Within PBEsol on HSE06 geometries, Mn at the Ga position in zinc-blende GaAs (q = -1, S = 5/2, approximately Td symmetry) is found to have a combined contribution of all arsenic atoms to the net spin magnetisation of 0.35 electrons, a combined contribution of all gallium atoms to the net spin magnetisation of 0.27 electrons and a combined contribution of all manganese atoms to the net spin magnetisation of 4.38 electrons.
The complex formed by As at the N position and a H interstitial defect in wurtzite GaN (charge state 0, total spin 1/2, point group approx. Cs) was studied in PBEsol on HSE06 geometries (remark: this charge is never the stable one), where its combined contribution of all arsenic atoms to the net spin magnetisation equals 0.01 electrons, its combined contribution of all gallium atoms to the net spin magnetisation equals 0.33 electrons, its combined contribution of all hydrogen atoms to the net spin magnetisation equals 0.20 electrons and its combined contribution of all nitrogen atoms to the net spin magnetisation equals 0.47 electrons.